{"formula": "Ag2Li2Ta3NbO12", "sg": "R3", "case": "(0001) in-plane biaxial strain of +1.6%", "xc": "rSCAN", "calculated energy band gap [eV]": 2.41}
{"formula": "V2CO", "sg": "R-3m", "xc": "LAK", "calculated energy band gap [eV]": 0.00}
{"formula": "HfMoP", "sg": "P-62m", "xc": "PBEsol", "calculated energy band gap [eV]": 0.00}
{"formula": "LuBa2Cu3O6", "sg": "P4/mmm", "xc": "AM05", "calculated energy band gap [eV]": 0.00}
{"formula": "GeSi6C7", "sg": "R3m", "case": "-0.5% uniaxial strain parallel to [11-20]", "xc": "PBEsol", "calculated energy band gap [eV]": 1.52}
{"formula": "Zn2HfSnO6", "sg": "R3", "xc": "PBEsol", "calculated energy band gap [eV]": 2.65}
{"formula": "LaLuO3", "sg": "Pnma", "case": "+1.6% biaxial strain in the (010) plane", "experimental value": "unstrained LaLuO3 (perovskite, Pnma): optical gap 5.6 eV", "xc": "HSE06@PBE", "calculated energy band gap [eV]": 7.36}
{"formula": "YScInN3", "sg": "Imm2", "xc": "r²SCAN", "calculated energy band gap [eV]": 1.63}
{"formula": "HgZn3S4", "sg": "P3m1", "case": "+1.5% biaxial strain in the (0001) plane", "xc": "HSE06@PBE", "calculated energy band gap [eV]": 1.77}
{"formula": "scheelite-type AgTcO4", "sg": "I41/a", "case": "+2% uniaxial strain along [001]", "xc": "PBEsol", "calculated energy band gap [eV]": 1.43}
{"formula": "Mg4HfTiS8", "sg": "P222_1", "xc": "PBEsol", "calculated energy band gap [eV]": 1.01}
{"formula": "MnFeRh2", "sg": "P4/mmm", "xc": "revPBE", "calculated energy band gap [eV]": 0.00}